DFT results

crystal; symmetry; case; theory; remark; result
intermetallic YAuAl; Pnma; after r2SCAN structural relaxation, unit cell with b < a < c; PBEsol + Boltzmann transport with a constant relaxation time; "the same calculation in r2SCAN missed its lab check on Hall coefficients for a constant mean free path; a component's sign depends on the scattering that is assumed; so anisotropic that a polycrystal's value can lie far from the mean"; "ordinary Hall coefficient R_0 at 295 K in a weak field parallel to a (negative for electron-like carriers) 6.51 ×10⁻¹⁰ m³/C; 295 K ordinary Hall coeff. (low field, B along b, − for electrons, + for holes) 3.15 ×10⁻¹⁰ m³/C; ordinary Hall resistivity per unit field ρ_H/B at 295 K for weak B along c (negative for electron-like conduction) 2.96 ×10⁻¹⁰ m³/C; direction-averaged initial slope dρ_H/dB of the ordinary Hall resistivity at 295 K (negative if electron-like) 4.21 ×10⁻¹⁰ m³/C"
intermetallic CaCu; P21/m; after r2SCAN structural relaxation, unit cell with b < a < c; HSE06 + Boltzmann transport with a constant mean free path; "the same calculation in r2SCAN missed its lab check; so anisotropic that a polycrystal's value can lie far from the mean"; direction-averaged initial slope dρ_H/dB of the ordinary Hall resistivity at 295 K (negative if electron-like) -3.75 ×10⁻¹⁰ m³/C
YPd2Si2 (yttrium palladium silicide); I4/mmm; r2SCAN-relaxed structure; PBEsol + Boltzmann transport with a constant mean free path; the same calculation in r2SCAN missed its lab check; "ordinary Hall coefficient R_0 at 295 K in a weak field parallel to a (negative for electron-like carriers) 1.36 ×10⁻¹⁰ m³/C; ordinary Hall resistivity per unit field ρ_H/B at 295 K for weak B along c (negative for electron-like conduction) -0.942 ×10⁻¹⁰ m³/C; direction-averaged initial slope dρ_H/dB of the ordinary Hall resistivity at 295 K (negative if electron-like) 0.594 ×10⁻¹⁰ m³/C"
intermetallic SrPtIn4; Cmcm; r2SCAN-relaxed structure, a < c < b; r²SCAN + Boltzmann transport with a constant mean free path; "this method missed its lab check; a component's sign depends on the scattering that is assumed; the bands' parts of the mean Hall coefficient nearly cancel, so unequal scattering could change even its sign"; "ordinary Hall coefficient R_0 at 295 K in a weak field parallel to a (negative for electron-like carriers) -0.732 ×10⁻¹⁰ m³/C; 295 K ordinary Hall coeff. (low field, B along b, − for electrons, + for holes) 0.897 ×10⁻¹⁰ m³/C; ordinary Hall resistivity per unit field ρ_H/B at 295 K for weak B along c (negative for electron-like conduction) 2.43 ×10⁻¹⁰ m³/C; direction-averaged initial slope dρ_H/dB of the ordinary Hall resistivity at 295 K (negative if electron-like) 0.864 ×10⁻¹⁰ m³/C"
hexagonal cuprous phosphide; -; r2SCAN-relaxed structure; PBEsol + Boltzmann transport with a constant mean free path; "the same calculation in r2SCAN missed its lab check; a component's sign depends on the scattering that is assumed"; "ordinary Hall coefficient R_0 at 295 K in a weak field parallel to a (negative for electron-like carriers) 22.5 ×10⁻¹⁰ m³/C; ordinary Hall resistivity per unit field ρ_H/B at 295 K for weak B along c (negative for electron-like conduction) 89.8 ×10⁻¹⁰ m³/C; direction-averaged initial slope dρ_H/dB of the ordinary Hall resistivity at 295 K (negative if electron-like) 44.9 ×10⁻¹⁰ m³/C"
NaCu4Sb2 (sodium copper antimonide); R-3m; r2SCAN-relaxed structure; r²SCAN + Boltzmann transport with a constant mean free path; "this method missed its lab check; the mean Hall coefficient's sign depends on the scattering that is assumed; so anisotropic that a polycrystal's value can lie far from the mean; numerically unsure, as it hardly conducts in one direction"; "ordinary Hall coefficient R_0 at 295 K in a weak field parallel to a (negative for electron-like carriers) 18.9 ×10⁻¹⁰ m³/C; ordinary Hall resistivity per unit field ρ_H/B at 295 K for weak B along c (negative for electron-like conduction) 4.90 ×10⁻¹⁰ m³/C; direction-averaged initial slope dρ_H/dB of the ordinary Hall resistivity at 295 K (negative if electron-like) 14.2 ×10⁻¹⁰ m³/C"
cubic CsHgCl3; Pm-3m; r2SCAN structure; PBEsol + Boltzmann transport with a constant relaxation time; "the same calculation in r2SCAN missed its lab check on Hall coefficients for a constant mean free path; without dispersion, so weakly bound layers or chains may lie too far apart; its Fermi surface is small, so slight doping could change this greatly; it has a gap, or nearly one, in some functional, so may be no metal; may not be converged"; ordinary R_H (295 K, B → 0) -164 ×10⁻¹⁰ m³/C
ScAgSn; P-62m; r2SCAN structure; r²SCAN + Boltzmann transport with a constant relaxation time; "this method missed its lab check on Hall coefficients for a constant mean free path; so anisotropic that a polycrystal's value can lie far from the mean"; "ordinary Hall coefficient R_0 at 295 K in a weak field parallel to a (negative for electron-like carriers) -11.8 ×10⁻¹⁰ m³/C; ordinary Hall resistivity per unit field ρ_H/B at 295 K for weak B along c (negative for electron-like conduction) 66.0 ×10⁻¹⁰ m³/C; direction-averaged initial slope dρ_H/dB of the ordinary Hall resistivity at 295 K (negative if electron-like) 14.1 ×10⁻¹⁰ m³/C"
rutile platinum(IV) oxide; -; r2SCAN-relaxed structure; PBEsol + Boltzmann transport with a constant relaxation time; "the same calculation in r2SCAN missed its lab check on Hall coefficients for a constant mean free path; it has a gap, or nearly one, in some functional, so may be no metal; the lattice has imaginary phonons at 295 K in one or more functionals; a component's sign depends on the scattering that is assumed"; "ordinary Hall coefficient R_0 at 295 K in a weak field parallel to a (negative for electron-like carriers) -5.91 ×10⁻¹⁰ m³/C; ordinary Hall resistivity per unit field ρ_H/B at 295 K for weak B along c (negative for electron-like conduction) -2.29 ×10⁻¹⁰ m³/C; direction-averaged initial slope dρ_H/dB of the ordinary Hall resistivity at 295 K (negative if electron-like) -4.71 ×10⁻¹⁰ m³/C"
B2La3N4; Immm; r2SCAN-relaxed structure, a < b < c; r²SCAN + spin-orbit coupling + Boltzmann transport with a constant relaxation time; "the same calculation in r2SCAN missed its lab check on Hall coefficients for a constant mean free path; a component's sign depends on the scattering that is assumed; so anisotropic that a polycrystal's value can lie far from the mean"; "ordinary Hall coefficient R_0 at 295 K in a weak field parallel to a (negative for electron-like carriers) -16.6 ×10⁻¹⁰ m³/C; 295 K ordinary Hall coeff. (low field, B along b, − for electrons, + for holes) 7.51 ×10⁻¹⁰ m³/C; ordinary Hall resistivity per unit field ρ_H/B at 295 K for weak B along c (negative for electron-like conduction) -2.22 ×10⁻¹⁰ m³/C; direction-averaged initial slope dρ_H/dB of the ordinary Hall resistivity at 295 K (negative if electron-like) -3.79 ×10⁻¹⁰ m³/C"
Lu3SnC (lutetium tin carbide); Pm-3m; r2SCAN-relaxed structure; r²SCAN + Boltzmann transport with a constant mean free path; this method missed its lab check; ordinary R_H (295 K, B → 0) -6.42 ×10⁻¹⁰ m³/C
intermetallic La3Tl5; Cmcm; after r2SCAN structural relaxation, unit cell with b < a < c; r²SCAN + Boltzmann transport with a constant relaxation time; this method missed its lab check on Hall coefficients for a constant mean free path; "ordinary Hall coefficient R_0 at 295 K in a weak field parallel to a (negative for electron-like carriers) -3.03 ×10⁻¹⁰ m³/C; 295 K ordinary Hall coeff. (low field, B along b, − for electrons, + for holes) -4.87 ×10⁻¹⁰ m³/C; ordinary Hall resistivity per unit field ρ_H/B at 295 K for weak B along c (negative for electron-like conduction) -7.78 ×10⁻¹⁰ m³/C; direction-averaged initial slope dρ_H/dB of the ordinary Hall resistivity at 295 K (negative if electron-like) -5.23 ×10⁻¹⁰ m³/C"
Hf5Ge3 (hafnium germanide); P63/mcm; r2SCAN-relaxed structure; PBEsol + Boltzmann transport with a constant relaxation time; the same calculation in r2SCAN missed its lab check on Hall coefficients for a constant mean free path; "ordinary Hall coefficient R_0 at 295 K in a weak field parallel to a (negative for electron-like carriers) -2.10 ×10⁻¹⁰ m³/C; ordinary Hall resistivity per unit field ρ_H/B at 295 K for weak B along c (negative for electron-like conduction) 8.99 ×10⁻¹⁰ m³/C; direction-averaged initial slope dρ_H/dB of the ordinary Hall resistivity at 295 K (negative if electron-like) 1.60 ×10⁻¹⁰ m³/C"
intermetallic CaAg; Cmcm; setting with a shortest and b longest; RPBE + Boltzmann transport with electron-phonon scattering; the same calculation in r2SCAN missed its lab check on Hall coefficients for a constant mean free path; "ordinary Hall coefficient R_0 at 295 K in a weak field parallel to a (negative for electron-like carriers) -0.921 ×10⁻¹⁰ m³/C; 295 K ordinary Hall coeff. (low field, B along b, − for electrons, + for holes) -0.594 ×10⁻¹⁰ m³/C; ordinary Hall resistivity per unit field ρ_H/B at 295 K for weak B along c (negative for electron-like conduction) -1.64 ×10⁻¹⁰ m³/C; direction-averaged initial slope dρ_H/dB of the ordinary Hall resistivity at 295 K (negative if electron-like) -1.05 ×10⁻¹⁰ m³/C; μ_Hall (295 K, e-ph scattering only, from direction-averaged quantities) 10 cm2/V·s"
Zr3Cu4Ge2 (zirconium copper germanide); P-62m; r2SCAN-relaxed structure; r²SCAN + Boltzmann transport with a constant mean free path; this method missed its lab check; "ordinary Hall coefficient R_0 at 295 K in a weak field parallel to a (negative for electron-like carriers) -11.4 ×10⁻¹⁰ m³/C; ordinary Hall resistivity per unit field ρ_H/B at 295 K for weak B along c (negative for electron-like conduction) -7.45 ×10⁻¹⁰ m³/C; direction-averaged initial slope dρ_H/dB of the ordinary Hall resistivity at 295 K (negative if electron-like) -10.1 ×10⁻¹⁰ m³/C"
Pt5SbSi; P4/mmm; r2SCAN-relaxed structure; r²SCAN + spin-orbit coupling + Boltzmann transport with a constant relaxation time; the same calculation in r2SCAN missed its lab check on Hall coefficients for a constant mean free path; "ordinary Hall coefficient R_0 at 295 K in a weak field parallel to a (negative for electron-like carriers) -2.98 ×10⁻¹⁰ m³/C; ordinary Hall resistivity per unit field ρ_H/B at 295 K for weak B along c (negative for electron-like conduction) 2.34 ×10⁻¹⁰ m³/C; direction-averaged initial slope dρ_H/dB of the ordinary Hall resistivity at 295 K (negative if electron-like) -1.21 ×10⁻¹⁰ m³/C"
BaPtAs2 (barium platinum arsenide); Cmcm; crystal structure from r2SCAN, cell edges c, a, b in order of increasing length; r²SCAN + spin-orbit coupling + Boltzmann transport with a constant mean free path; "the same calculation in r2SCAN missed its lab check; so anisotropic that a polycrystal's value can lie far from the mean"; "ordinary Hall coefficient R_0 at 295 K in a weak field parallel to a (negative for electron-like carriers) -8.05 ×10⁻¹⁰ m³/C; 295 K ordinary Hall coeff. (low field, B along b, − for electrons, + for holes) 1.78 ×10⁻¹⁰ m³/C; ordinary Hall resistivity per unit field ρ_H/B at 295 K for weak B along c (negative for electron-like conduction) 11.2 ×10⁻¹⁰ m³/C; direction-averaged initial slope dρ_H/dB of the ordinary Hall resistivity at 295 K (negative if electron-like) 1.66 ×10⁻¹⁰ m³/C"
BLaNNi; P4/nmm; r2SCAN-relaxed structure; r²SCAN + spin-orbit coupling + Boltzmann transport with a constant mean free path; the same calculation in r2SCAN missed its lab check; "ordinary Hall coefficient R_0 at 295 K in a weak field parallel to a (negative for electron-like carriers) -3.08 ×10⁻¹⁰ m³/C; ordinary Hall resistivity per unit field ρ_H/B at 295 K for weak B along c (negative for electron-like conduction) -0.089 ×10⁻¹⁰ m³/C; direction-averaged initial slope dρ_H/dB of the ordinary Hall resistivity at 295 K (negative if electron-like) -2.08 ×10⁻¹⁰ m³/C"
TlCuSe2; I-42d; r2SCAN structure; LAK + Boltzmann transport with a constant mean free path; "the same calculation in r2SCAN missed its lab check; its Fermi surface is small, so slight doping could change this greatly; it has a gap, or nearly one, in some functional, so may be no metal"; "ordinary Hall coefficient R_0 at 295 K in a weak field parallel to a (negative for electron-like carriers) -551 ×10⁻¹⁰ m³/C; ordinary Hall resistivity per unit field ρ_H/B at 295 K for weak B along c (negative for electron-like conduction) -3810 ×10⁻¹⁰ m³/C; direction-averaged initial slope dρ_H/dB of the ordinary Hall resistivity at 295 K (negative if electron-like) -1640 ×10⁻¹⁰ m³/C"
intermetallic CaPdPb; Pnma; after r2SCAN structural relaxation, unit cell with b < a < c; LAK + Boltzmann transport with a constant mean free path; the same calculation in r2SCAN missed its lab check; "ordinary Hall coefficient R_0 at 295 K in a weak field parallel to a (negative for electron-like carriers) 0.237 ×10⁻¹⁰ m³/C; 295 K ordinary Hall coeff. (low field, B along b, − for electrons, + for holes) -2.60 ×10⁻¹⁰ m³/C; ordinary Hall resistivity per unit field ρ_H/B at 295 K for weak B along c (negative for electron-like conduction) -4.28 ×10⁻¹⁰ m³/C; direction-averaged initial slope dρ_H/dB of the ordinary Hall resistivity at 295 K (negative if electron-like) -2.22 ×10⁻¹⁰ m³/C"
Mo2C; Pbcn; r2SCAN structure, axes a < c < b; r²SCAN + Boltzmann transport with a constant mean free path; "this method missed its lab check; the bands' parts of the mean Hall coefficient nearly cancel, so unequal scattering could change even its sign"; "ordinary Hall coefficient R_0 at 295 K in a weak field parallel to a (negative for electron-like carriers) -3.19 ×10⁻¹⁰ m³/C; 295 K ordinary Hall coeff. (low field, B along b, − for electrons, + for holes) 1.24 ×10⁻¹⁰ m³/C; ordinary Hall resistivity per unit field ρ_H/B at 295 K for weak B along c (negative for electron-like conduction) -1.28 ×10⁻¹⁰ m³/C; direction-averaged initial slope dρ_H/dB of the ordinary Hall resistivity at 295 K (negative if electron-like) -1.08 ×10⁻¹⁰ m³/C"
intermetallic Hf2Zn; I4/mmm; -; RPBE + Boltzmann transport with electron-phonon scattering; the same calculation in r2SCAN missed its lab check on Hall coefficients for a constant mean free path; "ordinary Hall coefficient R_0 at 295 K in a weak field parallel to a (negative for electron-like carriers) -3.17 ×10⁻¹⁰ m³/C; ordinary Hall resistivity per unit field ρ_H/B at 295 K for weak B along c (negative for electron-like conduction) -2.60 ×10⁻¹⁰ m³/C; direction-averaged initial slope dρ_H/dB of the ordinary Hall resistivity at 295 K (negative if electron-like) -2.98 ×10⁻¹⁰ m³/C; μ_Hall (295 K, e-ph scattering only, from direction-averaged quantities) 9.0 cm2/V·s"
Be4B; P4/nmm; r2SCAN structure; PBEsol + Boltzmann transport with a constant relaxation time; "the same calculation in r2SCAN missed its lab check on Hall coefficients for a constant mean free path; so anisotropic that a polycrystal's value can lie far from the mean"; "ordinary Hall coefficient R_0 at 295 K in a weak field parallel to a (negative for electron-like carriers) 0.592 ×10⁻¹⁰ m³/C; ordinary Hall resistivity per unit field ρ_H/B at 295 K for weak B along c (negative for electron-like conduction) -1.07 ×10⁻¹⁰ m³/C; direction-averaged initial slope dρ_H/dB of the ordinary Hall resistivity at 295 K (negative if electron-like) 0.039 ×10⁻¹⁰ m³/C"
MnP-type palladium monosilicide; -; lattice constants ordered as b < a < c; r²SCAN + Boltzmann transport with electron-phonon scattering; this method missed its lab check on Hall coefficients for a constant mean free path; "ordinary Hall coefficient R_0 at 295 K in a weak field parallel to a (negative for electron-like carriers) 0.300 ×10⁻¹⁰ m³/C; 295 K ordinary Hall coeff. (low field, B along b, − for electrons, + for holes) -3.11 ×10⁻¹⁰ m³/C; ordinary Hall resistivity per unit field ρ_H/B at 295 K for weak B along c (negative for electron-like conduction) 0.102 ×10⁻¹⁰ m³/C; direction-averaged initial slope dρ_H/dB of the ordinary Hall resistivity at 295 K (negative if electron-like) -0.901 ×10⁻¹⁰ m³/C; μ_Hall (295 K, e-ph scattering only, from direction-averaged quantities) 6.1 cm2/V·s"
bcc elemental rubidium; -; r2SCAN-relaxed structure; PBEsol + Boltzmann transport with a constant mean free path; the same calculation in r2SCAN missed its lab check; ordinary R_H (295 K, B → 0) -5.92 ×10⁻¹⁰ m³/C
Sn4As3 (tin arsenide); R-3m; r2SCAN-relaxed structure; r²SCAN + spin-orbit coupling + Boltzmann transport with a constant mean free path; "the same calculation in r2SCAN missed its lab check; without dispersion, so weakly bound layers or chains may lie too far apart; the mean Hall coefficient's sign depends on the scattering that is assumed"; "ordinary Hall coefficient R_0 at 295 K in a weak field parallel to a (negative for electron-like carriers) 2.86 ×10⁻¹⁰ m³/C; ordinary Hall resistivity per unit field ρ_H/B at 295 K for weak B along c (negative for electron-like conduction) 2.96 ×10⁻¹⁰ m³/C; direction-averaged initial slope dρ_H/dB of the ordinary Hall resistivity at 295 K (negative if electron-like) 2.89 ×10⁻¹⁰ m³/C"
D024 Pt3Zr; -; r2SCAN-relaxed structure; r²SCAN + Boltzmann transport with a constant relaxation time; "this method missed its lab check on Hall coefficients for a constant mean free path; a component's sign depends on the scattering that is assumed; so anisotropic that a polycrystal's value can lie far from the mean"; "ordinary Hall coefficient R_0 at 295 K in a weak field parallel to a (negative for electron-like carriers) 22.5 ×10⁻¹⁰ m³/C; ordinary Hall resistivity per unit field ρ_H/B at 295 K for weak B along c (negative for electron-like conduction) 67.0 ×10⁻¹⁰ m³/C; direction-averaged initial slope dρ_H/dB of the ordinary Hall resistivity at 295 K (negative if electron-like) 37.3 ×10⁻¹⁰ m³/C"
δ-dinickel silicide; -; after r2SCAN structural relaxation, unit cell with b < a < c; r²SCAN + Boltzmann transport with a constant mean free path; "this method missed its lab check; the mean Hall coefficient's sign depends on the scattering that is assumed; the bands' parts of the mean Hall coefficient nearly cancel, so unequal scattering could change even its sign"; "ordinary Hall coefficient R_0 at 295 K in a weak field parallel to a (negative for electron-like carriers) -0.268 ×10⁻¹⁰ m³/C; 295 K ordinary Hall coeff. (low field, B along b, − for electrons, + for holes) -1.80 ×10⁻¹⁰ m³/C; ordinary Hall resistivity per unit field ρ_H/B at 295 K for weak B along c (negative for electron-like conduction) 0.182 ×10⁻¹⁰ m³/C; direction-averaged initial slope dρ_H/dB of the ordinary Hall resistivity at 295 K (negative if electron-like) -0.628 ×10⁻¹⁰ m³/C"
Pd5HgAs (palladium mercury arsenide); P4/mmm; r2SCAN-relaxed structure; LAK + Boltzmann transport with a constant mean free path; "the same calculation in r2SCAN missed its lab check; a component's sign depends on the scattering that is assumed"; "ordinary Hall coefficient R_0 at 295 K in a weak field parallel to a (negative for electron-like carriers) 2.28 ×10⁻¹⁰ m³/C; ordinary Hall resistivity per unit field ρ_H/B at 295 K for weak B along c (negative for electron-like conduction) 1.70 ×10⁻¹⁰ m³/C; direction-averaged initial slope dρ_H/dB of the ordinary Hall resistivity at 295 K (negative if electron-like) 2.08 ×10⁻¹⁰ m³/C"
bcc caesium; -; -; PBEsol + Boltzmann transport with electron-phonon scattering; the same calculation in r2SCAN missed its lab check on Hall coefficients for a constant mean free path; "ordinary R_H (295 K, B → 0) -6.21 ×10⁻¹⁰ m³/C; μ_Hall (T = 295 K, e-ph scattering only) 21 cm2/V·s"
intermetallic Lu3Pd2Ga9; Immm; r2SCAN-relaxed structure, a < b < c; r²SCAN + spin-orbit coupling + Boltzmann transport with a constant relaxation time; "the same calculation in r2SCAN missed its lab check on Hall coefficients for a constant mean free path; a component's sign depends on the scattering that is assumed"; "ordinary Hall coefficient R_0 at 295 K in a weak field parallel to a (negative for electron-like carriers) 6.38 ×10⁻¹⁰ m³/C; 295 K ordinary Hall coeff. (low field, B along b, − for electrons, + for holes) 4.45 ×10⁻¹⁰ m³/C; ordinary Hall resistivity per unit field ρ_H/B at 295 K for weak B along c (negative for electron-like conduction) 5.95 ×10⁻¹⁰ m³/C; direction-averaged initial slope dρ_H/dB of the ordinary Hall resistivity at 295 K (negative if electron-like) 5.59 ×10⁻¹⁰ m³/C"
CaPdSn; Pnma; r2SCAN structure, axes b < a < c; r²SCAN + Boltzmann transport with a constant mean free path; this method missed its lab check; "ordinary Hall coefficient R_0 at 295 K in a weak field parallel to a (negative for electron-like carriers) 1.51 ×10⁻¹⁰ m³/C; 295 K ordinary Hall coeff. (low field, B along b, − for electrons, + for holes) -4.01 ×10⁻¹⁰ m³/C; ordinary Hall resistivity per unit field ρ_H/B at 295 K for weak B along c (negative for electron-like conduction) -4.44 ×10⁻¹⁰ m³/C; direction-averaged initial slope dρ_H/dB of the ordinary Hall resistivity at 295 K (negative if electron-like) -2.31 ×10⁻¹⁰ m³/C"